Computed values

At the r²SCAN+rVV10 level, Ag(100) on a KTaO3(100) substrate shows a shortest distance across of 2.42 Å and an interface dipole of 1.85 eV.